Calculated properties

PBEsol+DMFT gives a neutral Se vacancy defect (v_Se) in AgMnSe2 (P-3m1, No. 164) (supercell size: 36 atoms) a largest lasting moment of a d shell in the paramagnet of 4.208 μB and a largest instantaneous moment of a d shell of 4.289 μB.
PBEsol+DMFT predicts that an In-on-Au substitution (In_Au) in Pd9Au2Ag (P4/mmm, No. 123) (on 1 of 4 sublattice sites) has a largest lasting moment of a d shell in the paramagnet of 0.093 μB and a largest instantaneous moment of a d shell of 0.693 μB.
PBEsol+DMFT predicts that an Ag-on-Pt substitution (Ag_Pt) (next to 8 Pt and 4 V) in VCrPt6 (P4/mmm, No. 123) (on 1 of 24 sublattice sites) has a largest lasting moment of a d shell in the paramagnet of 3.779 μB and a largest instantaneous moment of a d shell of 3.961 μB.
PBEsol+DMFT gives a 2D sheet of TiMnS4 (P2/m, No. 10) (1-layer) a largest lasting moment of a d shell in the paramagnet of 2.936 μB and a largest instantaneous moment of a d shell of 3.202 μB.
PBEsol+DMFT predicts that CoNi2Ir (P4/mmm, No. 123) has a largest lasting moment of a d shell in the paramagnet of 0.899 μB, a largest instantaneous moment of a d shell of 1.679 μB and a mass enhancement of the quasiparticles of 1.840.
PBEsol+DMFT predicts that a Cr-on-Al substitution (Cr_Al) in cubic double perovskite strontium aluminum niobate (on 1 of 4 sublattice sites) has a largest lasting moment of a d shell in the paramagnet of 2.851 μB and a largest instantaneous moment of a d shell of 3.019 μB.
PBEsol+DMFT gives Na2ScCrO4 (P2/m, No. 10) a largest lasting moment of a d shell in the paramagnet of 2.929 μB and a largest instantaneous moment of a d shell of 3.068 μB.
PBEsol+DMFT predicts that MnFeHfSi2 (I-4m2) has a largest lasting moment of a d shell in the paramagnet of 2.470 μB and a largest instantaneous moment of a d shell of 2.876 μB.
PBEsol+DMFT predicts that Cu3Pd3In2SnSb (Pm, No. 6) has a largest lasting moment of a d shell in the paramagnet of 0.009 μB, a largest instantaneous moment of a d shell of 0.680 μB and a mass enhancement of the quasiparticles of 1.008.
PBEsol+DMFT gives VSnSe4 (P-1, No. 2) a largest lasting moment of a d shell in the paramagnet of 1.012 μB, a largest instantaneous moment of a d shell of 2.015 μB and a mass enhancement of the quasiparticles of 1.734.
PBEsol+DMFT predicts that Co substituting for In (3-fold site) in In3Se4 (R-3m) (1 in 12) has a largest lasting moment of a d shell in the paramagnet of 1.948 μB and a largest instantaneous moment of a d shell of 2.067 μB.
PBEsol+DMFT gives a neutral Al vacancy in Sr2RuAlO6 (Fm-3m) (40-atom cell) (remark: not the ground state) a largest lasting moment of a d shell in the paramagnet of 1.882 μB and a largest instantaneous moment of a d shell of 2.351 μB.